Simulation summary

At the DFT (r2SCAN) level, a neutral vacancy on the tantalum sublattice (site 2 of 4) in Ta₄V₂C₃ in #156 (36-atom cell, from the pure elements) shows a defect formation energy of 4.97 eV.

According to SCAN+rVV10, the (311) surface of NbIr3 in Pm-3m (7.0 Å film) (remark: doubtful: it includes the strain energy of another functional's geometry) has an E_surf of 3.92 J m⁻².

According to HSEsol, the (100) surface of Pb4SnSe2Te3 in I4mm (4.4 Å film) has an ionization energy of 5.08 eV.

At the hybrid DFT (HSE06) level, a neutral vacancy on the niobium sublattice (site 2 of 2) in Nb₄GaC₂ in #166 (28-atom cell) shows a mean density of states in a window of roughly ±0.4 eV centred on EF of 0.313 states/eV per atom.

At the hybrid DFT (HSE06) level, In₅N₂As₂Sb in #8 shows a mean density of states in a window of roughly ±0.2 eV centred on EF of 0.057 states/eV per atom.

According to DFT (r2SCAN), a (112̄0) slab of cobalt aluminide (CoAl) in #156 (8.0 Å film) has a work function φ of 4.18 eV.

At the DFT (r2SCAN) level, CdAt2 in Fdd2 shows a mean atomic volume of 46.5 Å³ per atom.

According to hybrid DFT (HSE06), CaPdMnGe₂(100) in #119 (6.2 Å film) has a work function φ of 3.79 eV.